Simulation summary

We ran HSE06 on B₃AlP₃As (No. 25) and found that its calculated minimum direct band gap is 0.732 eV.

We ran MN15 on MgCd3SeS3 (Amm2) and found that its calculated electronic band gap is 3.41 eV.

When LaHf₂Cd₃In₆ (No. 12) is calculated with r2SCAN, the mean bond length between the Cd site and its 12 nearest neighbours is 3.192 Å.

We ran LDA on Ir₃Cu (No. 166) and found that its cell volume per atom is 13.3 Å³ per atom.

We ran PET-MAD-S 1.6 (machine-learned potential) on Nb₄Co₃Ir (No. 139) (-3% uniaxial strain parallel to [110]) and found that its frequency of the lowest Γ-point optical mode (negative values denote imaginary frequencies) is 54.45 cm-1.

When GaBP₂ (No. 26) is calculated with PET-OMAD-S (machine-learned potential), the bulk modulus is 113 GPa.

We ran HSE06 on SrPbS₂ (No. 166) and found that its calculated electronic band gap is 2.48 eV.

When TaW2Ti2 (I4/mmm) is calculated with HSE06 (remark: doubtful: it includes the strain energy of another functional's geometry), the E_form is 0.05 eV per atom.